Computed values

| compound | space group | system | functional | remark | result |
|---|---|---|---|---|---|
| TaI5* dissociation to TaI4* + I* over Al-precovered, Al-terminated Al3Ta(110) (17.2 adatoms/nm²) | - | 1.4 nm² cell | RPBE//rev-vdW-DF2 | - | apparent activation energy relative to the gas-phase reactant -0.33 eV; transition-state energy relative to that on the clean surface, both referenced to the gas phase 0.50 eV |
| short-circuited Ru(0001)/HfO2(100)/Ru(0001) capacitor with a tetragonal (P42/nmc) film | - | 8 cation planes thick, clamped to the polar phase's lattice, pseudocubic indices, fourfold axis in the plane along the polar phase's long axis, hcp Ru strained to fit the film, abrupt single-domain model | RPBE on r2SCAN+rVV10 geometries | the same calculation in HSE06 missed its lab check; the electrode is strained by up to 6.4%; the film's middle turned polar | electron barrier height averaged over both interfaces 2.16 eV; valence band offset to the electrode Fermi level, averaged over both interfaces 2.41 eV |
| low quartz (SiO2) | - | Li–Al complex (Li_i–Al_Si), charge -1, spin 1/2, about C1 symmetry, nucleus: O with 2 Si at 1.60 to 1.63 Å, 3.34 Å from the atom with the most spin | PBEsol on HSE06 geometries | this charge is never the stable one | isotropic hyperfine interaction with the oxygen-17 nucleus -105 MHz; ¹⁷O dipolar hyperfine coupling T (A∥ = a_iso + 2T) -4.31 MHz; ¹⁷O nuclear quadrupole coupling e²Qq/h -5.60 MHz; N↑ − N↓ in the atom's Voronoi cell 0.064 electrons |
| Rh | Fm-3m, no. 225 | randomly distributed substitutional Mo on Rh sites, 12.0 per 100 lattice sites | DFT-PBEsol | - | closest Mo···Mo contact 2.64 Å; closest Mo···Rh contact 2.58 Å; closest Rh···Rh contact 2.61 Å |
| amorphous In-Zn-O with In:Zn = 1:5 | - | O atom (bonded to 2 In and 3 Zn; 3.82 Å from the defect) at an O vacancy with one H 2.7 Å away (charge -1; as H on metal; the missing O was bonded to 4 Zn; the metals nearest to the vacant site are Zn at 1.6 Å, Zn at 1.7 Å, Zn at 1.7 Å, Zn at 2.8 Å and Zn at 3.1 Å) | HSE06 on r2SCAN geometries | such values missed their lab check; a learned potential made the glass; metals trap two of the electrons, and in HSE06 such forms are almost never as stable as charge +1 | electric quadrupole coupling constant C_Q of the O-17 nucleus -1.39 MHz |
| gaseous WCl5(OtBu) | - | name: (tert-butoxo)pentachlorotungsten | ωB97M-V without VV10//ωB97X-D3(BJ) | - | μ_tot 5.79 D |
| clean β-Ga2O3(010) surface | - | Cl atom (in Cl4Ta; bonded to Ta) of reacted TaCl5 (split into Cl4Ta (on Ga and O) and Cl (on Ga)), coverage 0.73 per nm² | r2SCAN ΔSCF on r2SCAN+rVV10 geometries | not checked against measurements; the surface is metastable, as it has a lower form; other products may be lower | core-level Cl 2p3/2 binding-energy shift relative to Cl bonded to Ta in gaseous TaCl5, a mean over 5 such atoms -1.54 eV; ΔEIS(Cl 2p3/2) relative to Cl bonded to Ta in gaseous TaCl5, averaged over 5 such Cl atoms -0.57 eV; final-state (screening) contribution to the Cl 2p3/2 binding-energy shift relative to Cl bonded to Ta in gaseous TaCl5, averaged over 5 such atoms -0.97 eV |
| single zirconium solute atom on a substitutional site 2.5 Å below the (111) surface of molybdenum | - | - | rev-vdW-DF2 | - | vertical position of Zr above the clean surface's outermost atoms -2.47 Å; Zr off-centering distance 0.01 Å; shortest d(Zr–Mo) 2.61 Å; Bader net atomic charge Q(Zr) 1.05 e; largest shift in a host atom's position 0.14 Å |
| HfO2 (hafnium oxide) | Pca2_1, no. 29 | vacancy–Si complex (V_O–Si_Hf), charge -1, spin 1/2, on the O site with 3 Hf at a mean 2.10 Å, about C1 symmetry, nucleus: O with 1 Si at 1.74 Å and 2 Hf at 2.07 to 2.20 Å, 1.74 Å from the atom with the most spin | DFT-HSE06 | the electron may be partly the host's own | spin-up minus spin-down p occupation in the atom's PAW sphere 0.016 electrons |
| reaction NH3* + F* → NH2* + HF* on Ru(0001) precovered with 13.8 O per nm² | - | 1.02 nm² cell | RPBE//rev-vdW-DF2 | not checked against measurements; the layer rearranges into a higher form than its reference, and a lower one may exist | reaction energy with each species adsorbed separately -0.51 eV |
| gaseous CoO2 | - | name: cobalt dioxide | binary-encounter-Bethe (BEB) theory on G0W0 levels//ωB97X-D3(BJ) | not checked against measurements; a ground state's spin is unsure; spin-contaminated | total electron-impact ionization cross section at the peak 6.61 Å²; electron energy at the peak of the ionisation cross section 106 eV |
| In_i near the a-HfO2/a-In3GaZn2O8 interface | - | 5.3 Å into the amorphous HfO2 from interface 1, bonded to 6 O at charge +3, bonded to 1 Hf + 4 O at charge +1 | DFT-HSE06 | one site in one model; one charge is only metastable; includes a wider rearrangement of the stack; the defect moves or rebonds away from this site; not converged with the cell's size; its depth differs with its charge; this method missed its lab check | defect level (+3/+2) above EV of a-In3GaZn2O8 2.69 eV; energy from the +3/+2 transition level up to the amorphous In3GaZn2O8 CBM -0.42 eV; defect level (+3/+2) above EV of a-HfO2 3.15 eV; energy from the +3/+2 transition level up to the amorphous HfO2 CBM 2.40 eV; defect level (+3/+1) above EV of a-In3GaZn2O8 2.40 eV; energy from the +3/+1 transition level up to the amorphous In3GaZn2O8 CBM -0.13 eV |
| gas-phase dissociation V(NHMe)4⁺ → V(NHMe)3⁺ + NHMe | - | - | ωB97M-V//ωB97X-D3(BJ) | not checked against measurements | energy change on dissociation at 0 K 2.97 eV |
| Mg_Ni in FM Ni(111) (site depth 4.0 Å) | - | - | r2SCAN+rVV10 on rescaled rev-vdW-DF2 geometries | the same calculation in rev-vdW-DF2 missed its lab check on pure metals | incorporation energy of Mg in place of Ni with respect to crystalline Mg and ferromagnetic crystalline Ni 0.14 eV |
| protonolysis reaction Sn(OH)3Cl(g) + H2O(g) → Sn(OH)4(g) + HCl(g) | - | - | CCSD(T)//ωB97X-D3(BJ) | - | ΔH_rxn at 298 K 53.2 kJ/mol |
| hydroxylated bixbyite In2O3(111) surface with 3.4 bridging OH groups per nm² | - | Ga atom (in C2H6GaO; bonded to O and C, and to 2 O of the surface) of the adsorbed product of the step O-GaEt2* + H2O → O-GaEt(OH)* + C2H6 (earlier: GaEt3 binds at O-H and loses Et as C2H6), coverage 0.56 per nm² | PBEsol ΔSCF on r2SCAN+rVV10 geometries | its lab check passed, but had no case like this; its calibration, in a metal, may not carry over; the product may have lower forms | EB(Ga 2p3/2) (adsorbate-free surface E_vac = 0, calibrated to one experimental line) 1121.35 eV |
| gaseous MnCp(CO)2(NH3) | - | name: amminedicarbonyl(cyclopentadienyl)manganese | B2GP-PLYP-D3(BJ)//ωB97X-D3(BJ) | not checked against measurements | IE_v 7.15 eV |
| Ni3Si | Pm-3m | dissolved Cr, rich limits set by the pure elements or spontaneous vacancies, ignoring other compounds | DFT-r2SCAN | this method missed its lab check; this route is in doubt | activation energy for Ni-vacancy-mediated diffusion at equilibrium under Ni-rich conditions, referenced to the most stable site 2.91 eV; equilibrium activation energy for diffusion by the Ni vacancy mechanism, relative to its most stable site (Si-rich limit) 2.02 eV |
| 2×1 reconstruction of the clean Ge(001) surface | - | reaction AsH3(g) → AsH2* + H* (dissociative adsorption; AsH2 goes to the B atom and H to the Ge atom) at the two atoms of one dimer (bare Ge and bare B), 2.56 nm² cell | r2SCAN+rVV10 | - | d(As–B) at the TS (bond formed) 2.05 Å; d(H–Ge) at the TS (bond formed) 1.99 Å; R(As-H) in the transition-state geometry, bond broken 1.71 Å; lower bound on the size of the imaginary frequency along the reaction coordinate at the TS 879 1/cm |
| intermediate in the gas-phase exchange of ligands between HfH2Cl2 and AlH3 to give HfH3Cl and AlH2Cl | - | singlet, with both the old and the new bonds | ωB97M-V//ωB97X-D3(BJ) | not checked against measurements | H_rel (298 K, separated reactants as zero) -93.0 kJ/mol |
| CaF2 | Fm-3m | interstitial Al, in the lowest form on its migration path | DFT-HSE06 | a rival form or path lies close; not checked against measurements | relaxation volume in charge state +1 with the Fermi level at the valence band maximum 25.1 Å3; ΔV_rel (q = +1, EF = EC) 37.3 Å3 |
| NbC (niobium carbide) | Fm-3m, no. 225 | Si at the Nb position (Si_Nb) | DFT-r2SCAN | - | q_Bader(Si) 2.48 e; μ(Si) 0 μ_B; relaxation volume -4.2 Å3; shortest silicon-carbon distance 2.11 Å |
| molybdenite (MoS2) | P6_3/mmc, no. 194 | Ti–O complex (Ti_Mo–O_S), 2H polytype, at the measured lattice, charge -2, atom: O with 1 Ti at 2.02 Å and 2 Mo at 2.06 Å, part of the defect | r2SCAN ΔSCF | such values missed their lab check | ΔEB(O 1s) relative to O_S (q = 0) -1.27 eV; initial-state component of the O 1s XPS chemical shift, referenced to oxygen substituting for sulfur in the 0 charge state -1.35 eV; final-state component of the O 1s CLS (vs. O_S with q = 0) 0.08 eV |
| Zn2SnO4 (zinc tin oxide) | P4_122, no. 91 | Y at the Sn position (Y_Sn), with the pure elements as reservoirs | DFT-HSE06 | a hybrid suits this metal reservoir poorly; not checked against measurements | formation energy with the Fermi level at midgap -2.82 eV; stable charge state q at midgap EF -1 e; energy of formation for net charge +1 with the electron chemical potential at the VBM -2.76 eV; energy of formation for net charge -1 with the electron chemical potential at the VBM -1.17 eV |
| gaseous TiZr(C5H11NO2)3(C3H7O)2 (C5H11NO2 has SMILES CN(CC[O-])CC[O-], C3H7O has SMILES CCC[O-]) | - | from the crystal with space group C2/c, 4 formula units per primitive cell, an ordered model of a disordered crystal | rev-vdW-DF2 | - | total dipole moment μ_tot 3.19 D; Ti-O bond length (avg.) 1.944 Å; Zr-O bond length (avg.) 2.109 Å; Ti-N bond length (avg.) 2.389 Å; Zr-N bond length (avg.) 2.442 Å; mean bridged Ti-Zr distance 3.470 Å |
| zircon-type HfSiO4 | - | Ti at the Hf position (Ti_Hf), charge -1, spin 1/2, about D2d symmetry, nucleus: Ti with 8 O at 2.12 to 2.27 Å, part of the defect and with the most spin | PBEsol on HSE06 geometries | transition-metal guests' couplings missed their lab check; the orbital term is left out, and may be large | dipolar hyperfine constant T for ⁴⁷Ti (A∥ = a_iso + 2T) 17.3 MHz |
| AlP (F-43m) at 6.25% Te occupancy of the P site (1.5×10²¹ Te atoms per cm³) | - | periodic array of neutral dopants, at the undoped r2SCAN lattice, no spin-orbit coupling | HSE06 on r2SCAN geometries | not checked against measurements | ΔE_VBM (doped minus undoped, host cores aligned) -0.069 eV; VBM spectral weight 99 %; Te-projected weight of the valence-band edge 8.4 %; doping-induced conduction band edge shift (aligned at the host cores) -0.152 eV; Bloch spectral weight of the CB edge 99 %; projection of the CBM state onto Te 4.1 % |
| the gas-phase ligand exchange RuH(O)F3 + SiH4 → RuH2(O)F2 + SiH3F | - | - | PBE0-D3(BJ)//ωB97X-D3(BJ) | not checked against measurements; a species has a lower, rearranged form | ΔH_rxn at 298 K -155.6 kJ/mol |
| 4-layer stack of MoSi2N4 in AbBcBbA CaAbAaC AbBcBbA BcCaCcB stacking | - | sites lettered from the bottom, anions in capitals | optB86b-vdW | not checked against measurements; this method probably binds layers somewhat too strongly | interlayer binding energy per interface 26.88 meV/Å^2 |
| γ-InSe (R3m) doped with Si on 3.12% of the In sites (5.3×10²⁰ cm⁻³) | - | bulk layered crystal, periodic array of neutral dopants, site beside 3 Se and 1 In (in its layer's upper half, along z), at the undoped r2SCAN+rVV10 lattice, site symmetry 3m, no spin-orbit coupling | HSE06 on r2SCAN+rVV10 geometries | this method missed its lab check; another form is close in energy, and other methods may prefer it; the sampled k-points may miss some valleys | increase in the optical gap ΔEg,opt (undoped host, equal electron density in jellium) 0.901 eV; m*e,opt of the undoped host at matched carrier density with jellium compensation 0.328 m_e; unscreened plasma frequency of the undoped host with the same number of electrons in a jellium background 1.49 eV |
| reaction Al(Me-amd)I2* → Al(Me-amd)I* + I* on Al-terminated NiAl(100) | - | Me-amd: N,N'-dimethylacetamidinate | harmonic transition-state theory on rev-vdW-DF2 | this method missed its lab check on barriers; a bond is so stretched that an adsorbate may be little more than its pieces; close to its periodic image, so may depend on the cell's size; no saddle was found on the path | lg(k_fwd/s⁻¹) at 200 °C 11.0; lg(k_fwd/s⁻¹) at 300 °C 11.4; lg(k_fwd/s⁻¹) at 400 °C 11.7 |
| 4H-SiC(0001) surface with each topmost Si atom terminated by one H atom | - | etch step (*C)3Si• + CH3Cl(g) → (*C)3SiCl + CH3(g) (the dangling bond taking Cl from CH3Cl), 0.98 nm² cell | r2SCAN+rVV10 | on the hexagonally stacked one of this polytype's two terraces | highest occupied eigenvalue of the reacted slab, referenced to the vacuum level, with no gas-phase products present -6.28 eV; lowest unoccupied energy level of the slab relative to vacuum after the reaction step and removal of any gaseous product -3.46 eV; outward dipole difference per cell, μ_final − μ_initial, between the surfaces after and before the step, with any gaseous product desorbed -0.08 e Å |